First-principles data

Within r2SCAN+D3(BJ)-ATM, a neutral N interstitial in In5GaN6 (space group Pmm2) (24-atom cell) (remark: doubtful: the moment doesn't fit the electron count, so bands are partly filled on this k-mesh) is found to have a total spin magnetic moment of the cell of 1.547 Bohr magnetons and a maximum site-projected spin moment of 0.304 Bohr magnetons. Bi on the Se site (Bi_Se) in a sheet of SiSSe (1-in-12 replacement) was studied in PBE (remark: doubtful), where its total spin magnetic moment of the cell equals 0.945 Bohr magnetons.